{"formula": "cyclo-C(CHCH3)CHCHCHCH_ads at the Al/Co-terminated CoAl(110) surface", "xc": "r²SCAN+rVV10//rev-vdW-DF2", "remark": "the same calculation in rev-vdW-DF2 missed its lab check; the slab's lower magnetic state isn't used", "adsorption energy ΔE_ads (exothermic negative) [eV]": -2.82, "formation energy with CH4(g) and H2(g) as reference states [eV]": 6.53}
{"formula": "Cu substituting for Co at the Σ5 (310)[001] symmetric tilt grain boundary in fluorite CoSi2", "case": "one solute atom per 0.89 nm²", "xc": "r²SCAN", "remark": "not checked against measurements; the host has moments that may be an artifact; the fracture surfaces are metastable", "change in ideal work of separation per segregant atom, Rice-Wang thermodynamic model, segregant remaining at its as-fractured site (negative if embrittling) [eV]": -0.35, "change in the Griffith work of interfacial separation due to the solute (solute left at the site where cleavage finds it) [J m⁻²]": -0.06, "as-cleaved fracture-surface segregation energy relative to substitutional solute in bulk CoSi2 (negative = attractive) [eV]": -1.12}
{"formula": "substitutional N on the O site in amorphous Ga-Zn-O (Ga:Zn = 5:1)", "case": "at an O site originally bonded to Ga at 1.84 Å, Ga at 1.86 Å, Zn at 2.03 Å, Fermi level at the conduction band minimum, against ½N2 and ½O2", "xc": "DD-PBE0", "remark": "a learned potential made the glass; not checked against measurements, and a related check on crystals missed; a single hole may be bound too weakly; one site in one model", "E^f (q = 0) [eV]": 4.60}
{"formula": "β-Si3N4(0001) with mixed OH/NH termination (6.0 and 6.0 groups per nm², respectively)", "case": "reaction O-H* + Hf(NO3)4 → O-Hf(NO3)3* + HNO3, 1.50 nm² cell", "xc": "HSE06-D3(BJ)//r²SCAN+rVV10", "remark": "r2SCAN+rVV10 missed its lab check on barriers; the slab has a lower form", "transition-state energy referenced to the reactants at infinite separation [eV]": -0.61}
{"formula": "amorphous InGaZnO4 quenched at 3 K/ps", "case": "O atom (bonded to 2 In, 1 Ga and 1 Zn at 1.98 to 2.16 Å), defect-free, quenched sample 1", "xc": "LAK on r²SCAN geometries", "remark": "such values missed their lab check; a learned potential made the glass", "C_Q(¹⁷O) [MHz]": 1.16}
{"formula": "H3PO4-facilitated splitting of the Si–N linkage of Si(NHSiH3)2F-NHSiH3 (a molecular model of silicon nitride) by water in aqueous media", "case": "3 further explicit waters, etchant at 1 mol/L, associative path", "xc": "PBE0-D3(BJ)/SMD//B3LYP-D4", "remark": "this method missed its lab check; ωB97M-V's Si-N barriers are far below those from measured etch rates", "free energy of activation ΔG_act (25 °C, max. rise from reactants or any prior minimum, even off-path) [kJ/mol]": 58.9, "log10 k (Eyring, per bond, k in s⁻¹, 25 °C, 1 M etchant)": 2.5}
{"formula": "bare C54-phase TiSi2(001)", "case": "surface Ti atom (bonded to H and 8 Si; 0.1 Å above the adsorbate-free surface's top heavy atom) beside intact adsorbed SiH4, coverage 0.64 per nm²", "xc": "r²SCAN ΔSCF on r²SCAN+rVV10 geometries", "remark": "its lab check passed, but had no case like this; the thin slab distorts; the surface is metastable, as it has a lower form", "ΔEB(Ti 2p3/2) relative to the substrate line [eV]": 0.59, "Ti 2p3/2 XPS shift due to initial-state effects, measured from the substrate's own peak [eV]": 0.91, "Ti 2p3/2 core-level shift from the substrate line (final-state part only) [eV]": -0.32}
{"formula": "near-interfacial V_O in an amorphous Al2O3/InGaZn4O7 bilayer, both layers amorphous", "case": "0.2 Å into the amorphous InGaZn4O7 from interface 2, total charge 0, reaction: the O vacancy + H2 → 2 H on its cations", "xc": "RPBE", "remark": "one path at one site in one model; not checked against measurements", "ΔE‡ (forward) [eV]": 0.80, "back-reaction barrier, Eb,rev [eV]": 0.93, "ΔE = E_final − E_initial [eV]": -0.13}
{"formula": "gas-phase dissociative ionization e⁻ + AlMe(OEt) → AlMe⁺ + OEt + 2 e⁻", "xc": "ωB97M-V//ωB97X-D3(BJ)", "remark": "not checked against measurements; a structure keeps a stray imaginary mode", "Eth (thermochemical, 0 K) [eV]": 10.89}
{"formula": "alpha-quartz SiO2", "sg": "P3221", "case": "N on O's site next to P on Si's site, charge +1, spin 1/2, about C1 symmetry, nucleus: O with 2 Si at 1.60 to 1.62 Å, 2.69 Å from the atom with the most spin", "xc": "HSE06", "¹⁷O A_iso [MHz]": -2.12, "b(¹⁷O) in A∥ = a + 2b [MHz]": -6.96, "¹⁷O NQCC [MHz]": -5.37, "η": 0.37, "Voronoi spin population of the atom [electrons]": 0.036, "s contribution to the site's PAW-sphere spin magnetisation [electrons]": 0.001}
{"formula": "amorphous In-Ga-Zn oxide (In:Ga:Zn = 1:3:6)", "case": "O atom (neighbours Ga at 1.84 Å (which has 4 O), Ga at 1.90 Å (4 O), Zn at 2.12 Å (4 O)), defect-free, quenched sample 2, 1 eV broadening, energy scale calibrated to ZnO's measured peak", "xc": "r²SCAN with half a core hole", "remark": "such values missed their lab check; a learned potential made the glass", "oxygen K-edge photoabsorption onset (defined by σ reaching 0.25 Mb) [eV]": 532.55, "normalized first moment of the O K-edge XAS spectrum over 528–548 eV [eV]": 538.71, "E_peak (O K-edge XAS, peak 1 of 2) [eV]": 535.7, "absorption peak position E_peak at the O K edge (peak 2 of 2) [eV]": 541.6}
{"formula": "BaAu5", "sg": "P6/mmm", "case": "r2SCAN structure", "xc": "r²SCAN + Boltzmann transport with a constant relaxation time", "remark": "this method missed its lab check on Hall coefficients for a constant mean free path; a component's sign depends on the scattering that is assumed; so anisotropic that a polycrystal's value can lie far from the mean", "ordinary low-field Hall coefficient RH for B ∥ a at 295 K (negative for electrons) [×10⁻¹⁰ m³/C]": 0.382, "weak-field ordinary Hall constant at 295 K for a c-axis field (positive if hole-like) [×10⁻¹⁰ m³/C]": -3.17, "295 K ordinary Hall coeff. (low field, avg. over directions, − for electrons, + for holes) [×10⁻¹⁰ m³/C]": -0.803}
{"formula": "aqueous cleavage of the Si-N bond of Si(OH)2-NH in the ring Si(OH)2NH(SiH2NH)3 (a cluster model of silicon nitride) by water", "case": "3 further explicit waters, in pure water, associative path", "xc": "ωB97M-V/C-PCM//B3LYP-D4", "remark": "this method missed its lab check", "ΔG of the product complex vs. separated reactants (25 °C) [kJ/mol]": -8.9}
{"formula": "fluorinated wurtzite ZnO (10-10) surface with an F coverage of 11.9 nm⁻²", "case": "reaction Zn* + 2 F* + 2 iPrOH(g) → Zn vacancy + Zn(OiPr)2(g) + 2 HF(g) at a top Zn atom (originally bonded to 4 F and 1 O), 1.34 nm² cell", "xc": "RPBE//r²SCAN+rVV10", "remark": "r2SCAN+rVV10 missed its lab check on which materials etch; the surface is metastable, as it has a lower form", "total reaction energy per atom removed [eV]": 2.24}
{"formula": "O vacancy near the interface of orthorhombic Hf0.5Zr0.5O2(100) on amorphous SiO2", "case": "2.1 Å into the amorphous SiO2 from interface 2, at a site bonded to 2 Si", "xc": "HSE06", "remark": "one site in one model; shallow levels aren't counted", "equilibrium defect charge state for EF at the orthorhombic Hf0.5Zr0.5O2 VBM [e]": 2, "favored charge state at EF = EC of orthorhombic Hf0.5Zr0.5O2 [e]": 0.00}
{"formula": "bare Ru(0001)", "case": "reaction Ru(tmm)(CO)3 → Ru(tmm)(CO)2* + CO* (Ru(tmm)(CO)3 = tricarbonyl(trimethylenemethane)ruthenium) at a full inhibitor layer of butylamine (bound by BuNH2 → C4H10N* + ½ H2; 2.5 per nm²), less one molecule per cell,, 1.57 nm² cell, gas at 10 Pa", "xc": "transition-state theory on optB88-vdW//r²SCAN+rVV10", "remark": "not checked against measurements; with estimated vibrations", "Arrhenius activation energy of the reaction from the adsorbed state at 250 °C [eV]": 0.12, "log10 of the forward rate constant from the adsorbed state (s⁻¹) at 250 °C": 12.0, "lg(k_rev/s⁻¹), T = 250 °C": 10.0, "log10 of the forward rate per site in s⁻¹ at 250 °C, ignoring the reverse reaction": 4.2}
{"formula": "Ta5Ni4P4", "sg": "I4/m", "case": "r2SCAN structure", "xc": "r²SCAN", "(ρ₀λ)_a, constant mean free path [×10⁻¹⁶ Ω m²]": 25.5, "ρ₀λ product along c (constant mean free path approximation) [×10⁻¹⁶ Ω m²]": 21.3, "constant-mean-free-path ρλ (harmonic mean over the three principal axes) [×10⁻¹⁶ Ω m²]": 24.0}
{"formula": "one copper atom on an unsupported 1H-phase MoSe2 monolayer with one selenium vacancy on the upper side", "xc": "HSE06+rVV10 on r²SCAN+rVV10 geometries", "remark": "the same calculation in r2SCAN+rVV10 missed its lab check", "E_sheet + E_free atom − E_sheet+atom at the most stable site [eV]": 3.22, "transition-state energy for penetration relative to the free atom [eV]": 0.28, "most favorable site energy, adatom on the perfect sheet as reference [eV]": -1.95, "ΔETS for passing through the sheet (ref. adatom on pristine sheet) [eV]": 1.54}
{"formula": "pre-reaction complex in the gas-phase reaction of HfCl4 with Si(OH)(NH2)3 to give Hf(OSi(NH2)3)Cl3 and HCl", "case": "singlet; second reactant: a molecular model of a silanol on nitride; surface modeled: silicon nitride", "xc": "PW6B95-D3(BJ)//ωB97X-D3(BJ)", "remark": "not checked against measurements", "298 K enthalpy referenced to the isolated reactants [kJ/mol]": -133.5}
{"formula": "the reaction Mo(CH2CHCH2)Cp(CO)2(g) + 14/3 O3(g) → Mo(s) + 6 CO2(g) + 4 CO(g) + 5 H2(g)", "xc": "r²SCAN+rVV10//rev-vdW-DF2", "remark": "this method missed its lab check, putting depositions too far uphill", "electronic energy change of the reaction, ΔE [eV]": -31.07, "free energy of reaction, ΔGr, at 200 °C and a partial pressure of 1 bar for each gas [eV]": -37.93, "free energy of reaction, ΔGr, at 300 °C and a partial pressure of 1 bar for each gas [eV]": -39.17, "free energy of reaction, ΔGr, at 400 °C and a partial pressure of 1 bar for each gas [eV]": -40.42}
{"formula": "5-layer WSe2 slab with the stacking sequence AbA-CaC-AbA-CaC-AbA", "case": "sites lettered from the bottom, anions in capitals", "xc": "r²SCAN+rVV10", "remark": "not checked against measurements", "theoretical Eg [eV]": 1.25}
{"formula": "P21/c ZrO2 with 3.12% of the cations replaced by Ca, charge-balanced by O vacancies at 1.56% site concentration", "case": "clamped to the polar phase's (001) plane at +3% biaxial strain, in its own lowest orientation, one quasi-random Zr31CaO63 cell", "xc": "r²SCAN+rVV10", "monoclinic angle β [degrees]": 99.6, "cell volume normalized per cation site [Å³]": 35.79, "average in-plane stress (positive = tensile, negative = compressive) [GPa]": 3.5}
{"formula": "the second intermediate in the aqueous cleavage of the Ge-O bond of Ge(OH)3-OGeH3 (a cluster model of GeO2) by HF2⁻", "case": "3 further explicit waters, etchant at 1 mol/L, associative path; at this point: adduct", "xc": "B3LYP-D4/C-PCM", "Ge–O distance to the leaving group [Å]": 2.022, "Ge-F bond length (entering group) [Å]": 1.846, "entering group–reaction centre–leaving group bond angle [degrees]": 174}
{"formula": "near-interfacial V_O in an amorphous ZrO2/SiO2 bilayer, both layers amorphous", "case": "5.6 Å into the amorphous ZrO2 from interface 1, at a site bonded to 3 Zr", "xc": "HISS", "remark": "one site in one model; a lower structure may be missing; the same calculation in HSE06 missed its lab check", "U_eff = E(q+1) + E(q−1) − 2E(q) at q = +1 [eV]": 0.50}